First-principles data

WTiSi2C4 [#156], P3m1 site ordering, fraction of unlike pairs = 40% by MS-B86bl (remark: doubtful: it includes the strain energy of another functional's geometry) => energy per atom referenced to the P3m1-ordered phase with 20% unlike pairs 65.76 meV/atom
W2MoSiC4 [#156], P3m1 site ordering, fraction of unlike pairs = 40% by OFR2 (remark: doubtful: it includes the strain energy of another functional's geometry) => energy per atom referenced to the P3m1-ordered phase with 20% unlike pairs -0.242 meV/atom
Y2H2BrI3 [#187], P3m1 site ordering, fraction of unlike pairs = 15% by CAM-B3LYP (remark: doubtful: it includes the strain energy of another functional's geometry) => energy per atom referenced to the P3m1-ordered phase with 20% unlike pairs 0.603 meV/atom
Ga4NP2As [#156], P3m1 site ordering, fraction of unlike pairs = 30% by rMS-RPBEl (remark: doubtful: it includes the strain energy of another functional's geometry) => energy per atom referenced to the P3m1-ordered phase with 20% unlike pairs 0.365 meV/atom